Calculated properties

At the HSE06 on r2SCAN geometries level, an O atom (bonded to 3 In and 2 Zn; 3.03 Å from the defect) at an O vacancy (charge 0; the missing O was bonded to 3 In and 1 Zn; nearest metals In at 2.0 Å, In at 2.0 Å, In at 2.7 Å, Zn at 2.7 Å and Zn at 2.9 Å) in a-InZnO (In:Zn = 1:3) (remark: such values missed their lab check; a learned potential made the glass; it may ionize in a larger cell) shows a C_Q (e²qQ/h) of ¹⁷O of -1.80 MHz. According to HSE06 on r2SCAN geometries, an O atom (bonded to 2 Ga and 1 Zn; 3.72 Å from the defect) at an O vacancy holding one H (charge +1; as H on metal; the missing O was bonded to 2 Ga and 1 Zn; nearest metals Ga at 1.8 Å, Zn at 1.8 Å, Ga at 2.9 Å, Zn at 3.8 Å and Ga at 3.9 Å) in amorphous InGaZnO4 (remark: such values missed their lab check; a learned potential made the glass) has a C_Q (e²qQ/h) of ¹⁷O of 4.93 MHz. According to LAK on r2SCAN geometries, an O atom (bonded to 3 Ga at 1.84 to 1.97 Å) in Ga₂O₃ in the amorphous state (defect-free, quenched sample 2) (remark: such values missed their lab check; a learned potential made the glass; the sign means little, as η is near 1) has a C_Q (e²qQ/h) of ¹⁷O of 3.46 MHz. At the HSE06 on r2SCAN geometries level, an O atom (bonded to 3 Zn at 1.90 to 1.94 Å) (the higher in coupling of 2 such) in amorphous Ga-Zn oxide (Ga:Zn = 1:5) (defect-free, quenched sample 1) (remark: such values missed their lab check; a learned potential made the glass) shows a C_Q (e²qQ/h) of ¹⁷O of 4.66 MHz. At the LAK on r2SCAN geometries level, an O atom (bonded to 1 In and 2 Ga; 3.05 Å from the defect) at interstitial H (charge -1; as a hydroxyl; nearest metals Ga at 2.3 Å, Ga at 2.6 Å, Ga at 2.7 Å, In at 2.8 Å and Ga at 3.1 Å) in a-InGaO (In:Ga = 1:2) (remark: such values missed their lab check; a learned potential made the glass; metals trap two of the electrons, and in HSE06 such forms are almost never as stable as charge +1; includes a lasting rearrangement of the glass) shows a C_Q (e²qQ/h) of ¹⁷O of 5.01 MHz. At the HSE06 on r2SCAN geometries level, an O atom (bonded to 4 Zn at 1.93 to 2.10 Å) in amorphous indium gallium zinc oxide with an atomic ratio of In:Ga:Zn = 1:1:2 (defect-free, quenched sample 5) (remark: such values missed their lab check; a learned potential made the glass) shows a C_Q (e²qQ/h) of ¹⁷O of 2.82 MHz. At the LAK on r2SCAN geometries level, an O atom (bonded to 1 Ga and 2 Zn; 3.19 Å from the defect) at an O vacancy holding one H (charge +1; as H on metal; the missing O was bonded to 1 In, 1 Ga and 2 Zn; nearest metals Ga at 1.8 Å, Zn at 1.9 Å, In at 2.4 Å, Zn at 2.6 Å and Ga at 3.6 Å) in amorphous In-Ga-Zn oxide (In:Ga:Zn = 1:3:2) (remark: such values missed their lab check; a learned potential made the glass) shows a C_Q (e²qQ/h) of ¹⁷O of 4.06 MHz. At the LAK on r2SCAN geometries level, an O atom (bonded to 4 In; 3.83 Å from the defect) at an O vacancy holding two H (charge 0; as two H on metals; the missing O was bonded to 3 In and 1 Zn; nearest metals Zn at 2.1 Å, In at 2.2 Å, In at 2.3 Å, In at 2.5 Å and Zn at 3.1 Å) in amorphous indium gallium zinc oxide with an atomic ratio of In:Ga:Zn = 4:2:3 (remark: such values missed their lab check; a learned potential made the glass) shows a C_Q (e²qQ/h) of ¹⁷O of -3.12 MHz. At the LAK on r2SCAN geometries level, an O atom (bonded to 1 Ga and 3 Zn; 3.74 Å from the defect) at an O vacancy holding one H (charge -1; as H on metal; the missing O was bonded to 1 In, 1 Ga and 1 Zn; nearest metals Zn at 1.9 Å, In at 2.2 Å, Ga at 2.4 Å, Ga at 3.0 Å and Ga at 3.4 Å) in amorphous indium gallium zinc oxide with an atomic ratio of In:Ga:Zn = 2:1:1 (remark: such values missed their lab check; a learned potential made the glass; metals trap two of the electrons, and in HSE06 such forms are almost never as stable as charge +1; includes a lasting rearrangement of the glass) shows a C_Q (e²qQ/h) of ¹⁷O of 3.89 MHz.